Crystal & Symmetry & Case & experiment & Theory & Remark & Result \\
\hline
TaIr3Ga2 & P4/mmm & at 5 GPa & - & DFT (PBEsol) & - & B_0 291 GPa \\
Tl2GaAl2N5 & I-4m2 & on the lattice of In2GaAl2N5 & - & mBJ & - & calculated bandgap energy 0.6 eV \\
orthorhombic NiPt & Pmma & under 3 GPa pressure & - & MEAM (force field) & - & average volume per atom 13 A^3/atom \\
CoNi2Al8 & P-1 & on the lattice of CoNi2Sn8 & - & DFT (PBEsol) & - & calculated bandgap energy 0.0 eV \\
orthorhombic Ca2SrCuO4 & Cmmm & same cell size and shape as Ca2CdCuO4 & - & DFT (r2SCAN) & - & average nearest-neighbor distance ⟨d_NN⟩ 2.080 Å; mean bond length between the Sr site and its 4 nearest neighbours 2.155 Å \\
NaLiBeGeSe4 & I-4 & +1% uniaxial strain along [001] & - & DFT (PBEsol) & - & average electron effective mass 0.65 mₑ \\
β-WB & Cmcm & -0.8% uniaxial strain along [010] & - & DFT (r2SCAN) & - & electronic DOS in a window of about ±0.2 eV centered on the Fermi energy 0.367 states/eV per atom; Fermi velocity averaged over the Fermi surface 6.933 10⁵ m/s; strain energy E_s 0.764 meV per atom; uniaxial stress σ (positive in tension) -3.348 GPa \\
rhombohedral Ba3Be3As2PH3 & R3 & ε_biax = +1.6% in the (10-10) plane & - & hybrid DFT (HSE06) & - & cell length c 15.17 Å; theoretical density 4.701 g/cc; average nearest-neighbor distance ⟨d_NN⟩ 1.944 Å; shortest bond length from H to its first coordination sphere 1.460 Å; maximum first-shell bond length around hydrogen 1.460 Å; lattice strain Δd/d_0 of the (10-10) planes -0.726 % \\
tetragonal Ti2Ir2Co2ZnAl & P-4m2 & - & - & SevenNet-0 (machine-learned potential) & without LO-TO splitting & highest optical phonon frequency at Γ 301 cm-1 \\
orthorhombic Li3NpO4 & Fmmm & - & - & HSE06+SOC & - & net magnetic moment μ 0.2 μB/atom \\
hexagonal Mn5Au & P-62m & - & - & TPSS & - & electronic DOS in a window of about ±0.2 eV centered on the Fermi energy 1.199 states/eV per atom; spin polarisation near the Fermi level -66.20 %; maximum local spin moment 3.636 μB \\
monoclinic Hf2InTe4 & P2/m & - & - & hybrid DFT (HSE06) & - & average volume per atom 34 A^3/atom \\
monoclinic InHf5N4 & C2/m & - & - & DFT (r2SCAN) & - & theoretical density 12.51 g/cc; average nearest-neighbor distance ⟨d_NN⟩ 2.239 Å; a-axis lattice constant 14.15 Å; b-axis length 3.198 Å; cell length c 6.379 Å; conventional unit cell angle β 102.3 deg \\
trigonal Hg2Cd4S3Se3 & P3m1 & under 1 GPa pressure & - & hybrid DFT (HSE06) & - & average volume per atom 27 A^3/atom \\
RbAsBr4 & C2 & - & - & DFT (PBEsol) & without LO-TO splitting & highest optical phonon frequency at Γ 253 cm-1 \\
cubic NbNi5 & F-43m & - & - & DFT (r2SCAN) & - & average volume per atom 12 A^3/atom \\
triclinic Ba2Cu4Sn2SeS5Te2 & P1 & - & - & M06-SX & - & calculated bandgap energy 1.9 eV \\
orthorhombic Ba2TiSTe2Se & Immm & - & - & DFT (PBEsol) & - & heat of formation -1.6 eV/atom \\
rock-salt UAs & - & - & ordered moment = 2.1 μB (NaCl type, for U, type f1 magnetic phase, neutron diffraction) & PBEsol+SOC & - & electronic DOS in a window of about ±0.2 eV centered on the Fermi energy 3.224 states/eV per atom; maximum local spin moment 1.562 μB; highest atom-resolved orbital moment m_L in absolute value 2.395 μB \\
cubic MnTcF6 & Fm-3m & FM & - & PBEsol+U & - & maximum local spin moment 4.224 μB \\
Cu2ZnGeSe4 & Aem2 & - & - & PET-MAD-S 1.6 (machine-learned potential) & - & B_0 62 GPa \\
CuSnZn2O4 & Pmm2 & - & - & MACE-MPA-0 (machine-learned potential) & without LO-TO splitting & highest optical phonon frequency at Γ 483 cm-1 \\
cubic MgZn3Se4 & P-43m & - & - & mBEEF & - & average electron effective mass 0.16 mₑ \\
tetragonal K5PtCuO2 & P4/mmm & - & - & DFT (PBEsol) & - & C33 71.89 GPa; C44 7.72 GPa; Poisson's ratio (Hill) 0.273; longitudinal sound velocity v_l (polycrystalline) 3.522 km/s; isotropic aggregate V_S 1.969 km/s; θ_D^el 214.2 K \\
trigonal TaZr2Se4Te2 & P3m1 & - & - & r2SCAN+D3(BJ) & - & average volume per atom 27 A^3/atom \\
rhombohedral Y2MnZrS6 & R3 & - & - & hybrid DFT (HSE06) & - & a-axis lattice constant 6.672 Å; cell length c 17.87 Å; theoretical density 3.734 g/cc; average nearest-neighbor distance ⟨d_NN⟩ 2.569 Å; shortest bond length from Zr to its first coordination sphere 2.524 Å; maximum first-shell bond length around zirconium 2.612 Å \\
rhombohedral In2CoNiBi2 & R3m & same cell size and shape as In2CoNiSb2 & - & DFT (r2SCAN) & - & electronic DOS in a window of about ±0.2 eV centered on the Fermi energy 0.364 states/eV per atom \\
rhombohedral BaNiCl6 & R-3m & under 1 GPa pressure & - & DFT (r2SCAN) & - & a-axis lattice constant 9.151 Å; cell length c 7.793 Å; theoretical density 3.603 g/cc; average nearest-neighbor distance ⟨d_NN⟩ 2.345 Å; shortest bond length from Ba to its first coordination sphere 3.170 Å; maximum first-shell bond length around barium 3.896 Å \\
hexagonal BaPt3Cu2 & P6/mmm & - & - & hybrid DFT (HSE06) & - & B_0 129 GPa \\
Ta2NbGa2 & P4/mbm & - & - & HSEsol & - & electronic DOS in a window of about ±0.2 eV centered on the Fermi energy 0.249 states/eV per atom \\
rhombohedral NpNi2 & R-3m & ε_[0001] = +1%, uniaxial & - & DFT (r2SCAN) & - & electronic DOS in a window of about ±0.4 eV centered on the Fermi energy 1.140 states/eV per atom; strain energy E_s 0.828 meV per atom; uniaxial stress σ (positive in tension) 1.821 GPa \\
monoclinic RhCu4Al5 & C2/m & ε_biax = +3% in the (010) plane & - & HISS & - & calculated bandgap energy 0.0 eV \\